When the Nb(Si) defect in β-trisilicon tetranitride (P63/m) (charge -1, spin 1, about Cs symmetry, nucleus: Si with 4 N at 1.67 to 1.73 Å, 3.18 Å from the atom with the most spin) is calculated with PBEsol on HSE06 geometries, the Voronoi spin population of the atom is 0.012 electrons.

When Mo at the Σ3 [1-10] symmetric tilt grain boundary with (111) boundary plane in bcc W (substituting for W, 2.87 solute atoms per nm²) is calculated with PBEsol+SOC + Landauer transport (remark: the same calculation in r2SCAN missed its lab check on pure metals' clean boundaries; may not be converged), the change in specific resistance relative to the clean grain boundary is 0.030 fΩ m², the ASR (area-specific resistance) is 1.47 fΩ m², the ⟨R⟩, average electron reflection probability is 53.8 % and the Landauer conductance per unit cross-sectional area is 0.3657 ×10¹⁵ S/m².

When a wurtzite-type Al0.86Sc0.14N(0001) layer contacted on both sides by grounded WSi2(110) electrodes (8 cation planes thick, ordered alloy with zigzag chains of the rarer cation, tetragonal WSi2 strained to fit the film, abrupt single-domain model) is calculated with TASK on r2SCAN+rVV10 geometries (remark: the same calculation in r2SCAN+rVV10 missed its lab check; the electrode is strained by up to 7.7%; an electrode reconstructed; includes any change in the interface's bonding), the switching-induced shift of the electron injection barrier (P away from minus toward the electrode) is -0.44 eV.

When the Mo(Al) defect in alpha-aluminium oxide (net spin 3 μB at charge 0 and 2 μB at charge -1) is calculated with HSE06 hybrid DFT, the transition level ε(1-/0) measured from the VBM is 6.67 eV and the transition level ε(1-/0) measured down from the CBM is 1.45 eV.

We ran HSE06 hybrid DFT on a Ge dangling bond (backed by two Si and one Ge) near the interface of SiO2 on relaxed Si0.75Ge0.25(001) (1.4 Å into the Si0.75Ge0.25 from interface 1, total charge +1, reaction: Ge-H + H on an anion → bare Ge + H2) (remark: one path at one site in one model; the reactants have a lower arrangement; this method missed its lab check) and found that its ΔE of the initial state vs. lone neutral DB, free H2 and one hole at E_VBM(Si0.75Ge0.25) is 0.26 eV.

We ran r2SCAN ΔSCF on r2SCAN+rVV10 geometries on a surface Ta atom (bonded to 10 Ta, and to B of the adsorbate; level with the adsorbate-free surface's top heavy atom) beside the adsorbed product of the step BCl3 → BCl2* + Cl* on Ta(110) (clean surface) (coverage 0.81 per nm²) (remark: its lab check passed, but had no case like this; the product may have lower forms) and found that its Ta 4f7/2 core-level binding energy (CLBE, Fermi-level reference, aligned to one measured peak) is 21.96 eV, its ΔEB(Ta 4f7/2) relative to the substrate line is 0.39 eV, its initial-state component of the Ta 4f7/2 binding energy shift with respect to the substrate line is 0.42 eV and its Ta 4f7/2 final-state shift vs. the substrate line is -0.03 eV.

When Cl at a vacancy of Al near Al on Zr's site in ZrAl (Cmcm) is calculated with r2SCAN + defect scattering theory (remark: not checked against measurements; may depend on the cell's size), the isotropic average of the dilute-limit defect resistivity per at.% is 56.8 μΩ cm per at.%, the Δρ0,a/c in the dilute limit is 25.0 μΩ cm per at.%, the dilute-limit defect resistivity per at.% for current along b is 73.1 μΩ cm per at.% and the Δρ0,c per at.% in the dilute limit is 72.3 μΩ cm per at.%.

When F on O's site next to N on O's site in hexagonal La2O3 (P-3m1) (charge -1, spin 1/2, on the O site with 6 La at a mean 2.73 Å and the O site with 4 La at a mean 2.39 Å, about Cs symmetry, nucleus: N with 4 La at 2.30 to 2.40 Å, part of the defect, 4.63 Å from the atom with the most spin) is calculated with r2SCAN on HSE06 geometries (remark: this charge is never the stable one; the defect's images may have set the spin's place; in a test radical the isotropic part was over 25% off the all-electron value), the ¹⁴N Fermi contact hyperfine constant is 1.63 MHz and the dipolar hyperfine coupling T of ¹⁴N (A∥ = A_iso + 2T) is 1.71 MHz.

We ran DFT (PBEsol) on Be at the Cu/TiN coincidence phase boundary with (111) planes facing each other and N-terminated TiN (one solute atom per 0.66 nm², matched at 4:3 surface cells, rotated by 30°, TiN strained by -2.4% and -2.4%) (remark: the same calculation in r2SCAN missed its lab check; an idealized interface, with no sites tried inside the TiN) and found that its ΔW_sep per solute atom (Rice-Wang), solute on the Cu fracture surface, negative for embrittlement is 0.98 eV.

We ran LAK on r2SCAN geometries on an In atom (bonded to 5 O; to 6 O without the defect; 2.15 Å from the defect) at an O vacancy (charge +2; the missing O was bonded to 2 In and 1 Zn; nearest metals Zn at 1.5 Å, In at 2.1 Å, Zn at 2.7 Å, In at 2.9 Å and Zn at 3.1 Å) in non-crystalline In-Zn oxide of metal composition In:Zn = 2:1 (remark: such values missed their lab check, which had only other elements; a learned potential made the glass) and found that its ¹¹⁵In NMR quadrupolar coupling parameter C_Q is -239 MHz.

When the etch step (*Si)(*SiH)2SiF + F(g) → (*SiH)2SiF2 + *Si• (F• breaking the Si-Si back bond) on Si(110) surface with each topmost Si atom bonded to one H atom (1.25 nm² cell) is calculated with r2SCAN+rVV10, the length of the new silicon–fluorine bond in the reaction product is 1.60 Å.

When the Al-terminated RuAl(100) surface with one Al atom at 5.8 Å depth replaced by Rh is calculated with rev-vdW-DF2, the Rh z-coordinate relative to the top atoms of the clean slab (positive towards vacuum) is -5.78 Å, the distance of Rh from the ideal lattice position is 0.02 Å, the minimum Rh–Ru interatomic distance is 2.60 Å, the minimum Rh–Al interatomic distance is 2.96 Å, the q_Bader(Rh) is -0.25 e and the max. host atom displacement is 0.05 Å.

When the reaction Ga-O + CH3OH → Ga-OCH3 + H-O of one molecule with one Ga-O bond in InGaZnO4 (amorphous) (at one 1.85 Å bond picked as typical, with the attacked Ga bonded to 4 O, and the leaving O to 1 Ga, 1 Zn and 1 In at angles of 112° and 119° to the bond) is calculated with PBE0-D3(BJ) on r2SCAN+rVV10 geometries (remark: a learned potential made the glass), the calculated band gap Eg at Γ of the pristine host (no molecule present) is 3.34 eV.

When Sb2 supported on trimethylsilylated α-cristobalite SiO2(101) with OSiMe3 and OH surface densities of 2.4 and 2.4 nm⁻², respectively (lowest form found, unreacted with the surface) is calculated with DFT (PBEsol) (remark: the same calculation in r2SCAN+rVV10 missed its lab check; may include a change of the surface itself; an atom lies within the surface), the mean adsorption energy per atom relative to free atoms (positive = exothermic) is 1.79 eV.

When a Ge(Zr)-Si(Zr) pair in monoclinic zirconium oxide (P21/c) (charge -1, spin 1/2, about C1 symmetry, nucleus: O with 3 Zr at 2.15 to 2.29 Å and 1 Ge at 2.36 Å, 2.36 Å from the atom with the most spin) is calculated with HSE06 hybrid DFT (remark: this charge is never the stable one), the Np↑ − Np↓ in the atom's PAW sphere is 0.071 electrons.

We ran HSE06 hybrid DFT on the Ir(i) defect in GaAs (gallium monoarsenide) (charge +2, spin 1/2, about Cs symmetry, nucleus: Ir with 4 As at 2.42 to 2.46 Å and 1 Ga at 2.43 Å, part of the defect and with the most spin) (remark: transition-metal guests' couplings missed their lab check; much of the isotropic part may be the PAW potential's error; the PAW potential made test molecules' isotropic parts too large; the orbital term is left out, and may be large; the isotropic part lacks core polarization; in a test radical the isotropic part was over 25% off the all-electron value) and found that its isotropic ¹⁹³Ir hyperfine coupling a is -34.0 MHz.